Computed values

[r²SCAN+rVV10] SiH3(NMe2) adsorbed on Pt(111), with a quarter layer of O in fcc hollows (2×2), coverage 0.94 × 10¹⁴ cm⁻², molecular state (remark: at best metastable, as a reacted form is lower in r2SCAN+rVV10): shortest adsorbate–surface N–Pt distance = 2.26 Å, largest change in Si–N bond distance upon adsorption = 0.102 Å, largest change in C–N bond distance upon adsorption = 0.042 Å, largest change in Si–H bond distance upon adsorption = -0.012 Å
[LAK on r²SCAN geometries] gallium zinc oxide (amorphous, 1 Ga per 1 Zn), Zn atom (bonded to 4 O; 3.10 Å from the defect) at interstitial H (charge +1; as a hydroxyl; nearest metals Ga at 2.4 Å, Zn at 2.5 Å, Ga at 2.6 Å, Zn at 3.1 Å and Zn at 3.1 Å) (remark: such values missed their lab check; a learned potential made the glass; includes a lasting rearrangement of the glass): C_Q(⁶⁷Zn) = 31.0 MHz
[r²SCAN molecular dynamics] bare GaN(10-10), recoil ejection of N from the surface, kick along the outward normal to the N atom, which has 3 N-Ga bonds to the surface and is outermost, 0.99 nm² cell at 0 K, one trajectory after a recoil of 8.135 eV: N kinetic energy perpendicular to the surface at 5.2 fs = 7.00 eV, N kinetic energy perpendicular to the surface at 11.2 fs = 4.32 eV, N kinetic energy perpendicular to the surface at 17.76 fs = 2.62 eV, N kinetic energy perpendicular to the surface at 27.1 fs = 1.86 eV, N kinetic energy perpendicular to the surface at 37.62 fs = 1.31 eV, N kinetic energy perpendicular to the surface at 51.27 fs = 0.86 eV
[LAK on r²SCAN geometries] gallium zinc oxide (amorphous, 2 Ga per 1 Zn), Zn atom (bonded to 3 O and 1 H; to 4 O without the defect; 1.84 Å from the defect) at an O vacancy holding one H (charge +1; as H on metal; the missing O was bonded to 2 Ga and 1 Zn; nearest metals Zn at 1.9 Å, Ga at 2.0 Å, Ga at 2.5 Å, Ga at 3.1 Å and Ga at 3.2 Å) (remark: such values missed their lab check; a learned potential made the glass): C_Q(⁶⁷Zn) = 30.0 MHz
[HSE06 hybrid DFT] Ga dangling bond (backed by two As and one O) with an added Cl near the Al2O3/cation-terminated In0.5Ga0.5As(001) interface, in In0.5Ga0.5As, 0.3 Å from the lower cation-terminated In0.5Ga0.5As(001)/Al2O3 interface (no. 2) (remark: one site in one model; the site was built around H, so may be tight; a lower structure may be missing; the passivant also bonds to other atoms; not checked against measurements): energy change upon passivation, with atoms supplied by or released as Cl2 molecules and the Fermi energy at the center of the In0.5Ga0.5As bandgap (negative when exothermic) = -1.64 eV, ΔE_pass for HCl → 1/2 H2 passivation (exothermic < 0), E_F at midgap of In0.5Ga0.5As = -0.66 eV
[a mean-field microkinetic model on r²SCAN+rVV10//rev-vdW-DF2 (worse than guessing on published processes)] thermal ALD process Co(iPr-amd)2 → SiH4 for CoSi on CoSi(100) with mixed Co/Si termination, doses: 10 Pa for 2 s then 100 Pa for 10 s, with 5 s purges, iPr-amd: N,N'-diisopropylacetamidinate (remark: this model missed its lab check; growth from the precursor alone may be false; the precursor already loosens a ligand as it lands; the model has no sink for the precursor's carbon, so any that stays limits growth; the precursor may be bound too weakly, as this method favours another spin; the slab's lower magnetic state isn't used; no growth of CoSi, with solid Si3N4 favoured; that may be false, as this functional puts deposition too far uphill): net areal density of Co atoms added per cycle at 100 °C = 0.042 atoms/nm², net areal density of Si atoms added per cycle at 100 °C = 0.084 atoms/nm², net areal density of Co atoms added per cycle at 200 °C = 0.00 atoms/nm², net areal density of Si atoms added per cycle at 200 °C = 0.00 atoms/nm²
[PBEsol on HSE06 geometries] monoclinic ZrO2 in P21/c, no. 14, vacancy-titanium pair (V_O–Ti_Zr), charge 0, spin 1, on the O site with 3 Zr at a mean 2.09 Å, about C1 symmetry, nucleus: O with 3 Zr at 2.06 to 2.12 Å, 3.67 Å from the atom with the most spin: Fermi contact hyperfine coupling a_iso of ¹⁷O = -2.40 MHz, ¹⁷O anisotropic hfi parameter (A∥ − a)/2 = -0.99 MHz, ¹⁷O quadrupolar coupling constant C_Q = 0.79 MHz, net unpaired spin inside the atomic Voronoi polyhedron = 0.030 electrons
[harmonic transition-state theory on rev-vdW-DF2] *O3 → *O2 + *O on PF3*-precovered Ir(111), 2.9 PF3* nm⁻², A = 1.03 nm² (remark: this method missed its lab check on clean surfaces' barriers; no saddle, as the path falls straight to the products): log10 of the site-normalized backward rate constant in s⁻¹ at unit coverages, 300 °C = -4.7, log10 of the reactive sticking probability at 300 °C, assuming no blocking by the layer = 0.0
[r²SCAN+rVV10] uncovered, distorted (100) face of TaN in its cubic phase, N atom (bonded to H, C and N, and to Ta of the surface) of intact adsorbed benzotriazole, 0.65 nm⁻² coverage (remark: the thin slab distorts; the surface is metastable, as it has a lower form): bonded N–H distance = 1.02 Å, bonded N–C distance = 1.43 Å, nitrogen–nitrogen bond length = 1.51 Å, adsorbate–surface N–Ta bond length = 2.48 Å, height h above the top non-H atom of the adsorbate-free slab = 1.6 Å
[HSE06 hybrid DFT] In on Si's site with added H near the interface of HfO2 on Si(001), 3.0 Å into the Si from interface 1, the upper (001) face of Si against HfO2 (remark: one site in one model; shallow levels aren't counted; its depth differs with its charge): equilibrium trap charge state with E_F at E_v of Si = 1 e, equilibrium defect charge for the Fermi level at E_C of Si = 0.00 e
[PBEsol ΔSCF on HSE06 geometries] SiO2 on InGaZnO4 (both amorphous, model 2), Ga atom (bonded to 4 O at 1.75 to 1.94 Å; 3.3 Å from the defect's centre; 4.8 Å into the amorphous InGaZnO4 from the interface) at an O vacancy with added H (charge +3; 2.4 Å into the amorphous InGaZnO4 from the interface) in a stack (remark: atoms' shifts narrowly missed their lab check; one small model of the interface; includes a wider rearrangement of the stack; an unsure alignment; atoms move off their sites; the passivant doesn't stay bonded at the defect): gallium 2p binding energy minus its average over the interior of the amorphous InGaZnO4 lacking the defect = 0.62 eV, ΔE_init(Ga 2p) relative to the mean binding energy inside defect-free a-InGaZnO4 = 0.67 eV, total minus initial-state Ga 2p BE shift, both measured from the mean line inside the amorphous InGaZnO4 with the defect absent = -0.05 eV
[LAK with a full core hole on r²SCAN geometries] indium gallium oxide (amorphous, 1 In per 2 Ga), O atom (of a hydroxyl; neighbours Ga at 1.96 Å (which has 5 O), In at 2.23 Å (6 O); H at 0.971 Å; 0.97 Å from the defect) at interstitial H (charge +1; as a hydroxyl; nearest metals Ga at 2.5 Å, Ga at 2.7 Å, Ga at 2.7 Å, In at 2.7 Å and Ga at 3.3 Å) (remark: such values missed their lab check; a learned potential made the glass): shift in the O K-edge absorption threshold with respect to the same atom without the defect = 1.36 eV, O K-edge XANES centroid shift (same atom, with defect minus without) = 0.55 eV